First-principles data

Within rSCAN, monoclinic Na2SnGeF4Br2 (space group Pm, #6) (remark: doubtful: it includes the strain energy of another functional's geometry) is found to have an E_f of -2.13 eV/atom.
PtSbSe (space group P213) was studied in vdW-DF3-opt2, where its D(E) averaged from about 0.4 eV below to about 0.4 eV above EF equals 0.413 states/eV per atom.
The (11-20) face of rhombohedral Rb2K2CdP2 (space group R-3m, #166) (11.6 Å thick) was studied in hybrid DFT (HSE06), where its ionization potential (IP) equals 2.86 eV.
orthorhombic BaSrCdPBi (space group Cmc2_1, #36) was studied in SCAN, where its theoretical bandgap energy equals 0.20 eV.
The (11-20) surface of BaHfAs2 (space group P63/mmc) (8.0 Å film) was studied in DFT-PBEsol, where its surface energy equals 0.84 J m-2.
Within DFT (LDA), a neutral tin interstitial in rhombohedral Sn2HfSiO6 (space group R3, #146) (supercell of 40 atoms) is found to have a largest on-site spin moment of 0.000 μ_B.
Within DFT (r2SCAN), cobalt on the iridium site (site 1 of 2) in orthorhombic Ir2Si (space group Pnma, #62) (1 of 16 replaced) is found to have an a of 5.260 Å, a cell parameter along the b axis of 3.972 Å, a length of lattice vector c of 7.628 Å, an average of the 13 shortest interatomic distances from the doping site of 2.699 Å and an atomic volume change ΔΩ/Ω0 of -1.242 %.
Within DFT-PBEsol, the (001) face of tetragonal MnGaGe (space group I4/mmm, #139) (5.7 Å thick) is found to have a work function φ of 4.77 eV.
The neutral rhodium vacancy in tetragonal MgRh2PtB (space group P4/mmm, #123) (30-atom supercell, elemental reference states) was studied in r2SCAN+D3(BJ), where its ΔEf equals 0.99 eV.
trigonal FeCo3Ni8 (space group P-31m, #162) was studied in MEAM (force field), where its V/N equals 11.1 Å3/atom.
Within hybrid DFT (HSE06), tetragonal La2PtAu3Al4 (space group P-4m2, #115) is found to have a D(E) averaged from about 0.4 eV below to about 0.4 eV above EF of 0.457 states/eV per atom.
Within hybrid DFT (HSE06), the (100) surface of Zr4CoNi (space group I422) (9.5 Å film) is found to have a theoretical bandgap energy of 0.00 eV.
Within DFT-PBEsol, bismuth on the nickel site in tetragonal HfNi2Si2 (space group I4/mmm, #139) (25% Bi-doped) is found to have a D(E) averaged from about 0.4 eV below to about 0.4 eV above EF of 0.461 states/eV per atom.
Within PBEsol+U, orthorhombic NiZnGeO4 (space group Cmcm, #63) (remark: not the ground state) is found to have a largest on-site spin moment of 1.762 μ_B.
Within DFT-PBEsol, the (010) face of monoclinic YNiZn3 (space group P2_1/m, #11) (4.0 Å thick) is found to have a theoretical bandgap energy of 0.00 eV.
Within r2SCAN+D3(BJ), a two-dimensional structure of trigonal MgI2 (magnesium diiodide) (space group P3m1, #156) (1 layer thick) is found to have a me* of 0.39 m_0.
Within PET-OMat-S (machine-learned potential), the neutral carbon vacancy (site 1 of 2) in hexagonal NbC (columbium carbide) (space group P6_3/mmc, #194) (supercell of 48 atoms, under niobium-rich conditions) is found to have a ΔEf of -0.72 eV.
A neutral tin-on-hafnium antisite (site 1 of 2) in trigonal Hf2TaSnS8 (space group P3m1, #156) (supercell of 48 atoms) was studied in HSE06+D3(BJ) (remark: doubtful: the average over energy may be far from the value at the Fermi level itself, and can even change the other way), where its D(E) averaged from about 0.4 eV below to about 0.4 eV above EF equals 0.147 states/eV per atom.
Within hybrid DFT (HSE06), orthorhombic SiP (silicon monophosphide) (space group Pnnm, #58) is found to have an a of 5.852 Å, a cell parameter along the b axis of 7.869 Å, a length of lattice vector c of 3.540 Å, a volumetric mass density of 2.406 g/cc, an average nearest-neighbor distance ⟨dNN⟩ of 2.233 Å and a mean separation ⟨d⟩ between phosphorus and its 3 closest neighbors of 2.239 Å. Experimentally, SiP (Cmc21) has a density of 2.4 g/cm³ (powder).
Within r2SCAN+D3(BJ), Ga substituting for Pt (next to 6 Se) in PtSeTe (space group C2/m) (1 in 12) is found to have a D(E) averaged from about 0.4 eV below to about 0.4 eV above EF of 0.251 states/eV per atom.
Within r2SCAN+D4, a neutral oxygen interstitial in monoclinic Cu4In3AlO8 (space group C2/m, #12) (32-atom supercell, elemental reference states) (remark: doubtful: it includes the strain energy of another functional's geometry) is found to have a ΔEf of -0.89 eV.
Within GAM, phosphorus on the oxygen site in corundum-type divanadium trioxide (space group R-3c, #167) (1 of 24 replaced) (remark: doubtful: the result may owe much to the strain of another method's geometry) is found to have a D(E) averaged from about 0.4 eV below to about 0.4 eV above EF of 0.677 states/eV per atom.
tetragonal BaCo2Si2 (space group I4/mmm, #139) was studied in r2SCAN-L, where its D(E) averaged from about 0.2 eV below to about 0.2 eV above EF equals 0.368 states/eV per atom.
The neutral indium vacancy (site 8 of 8) in a sheet of In4Se3S (32-atom supercell, elemental reference states) was studied in DFT (r2SCAN) (remark: doubtful: the cells may differ in a second way, such as a distortion that only some of them made, so their differences needn't come from the stated change), where its ΔEf equals 2.82 eV.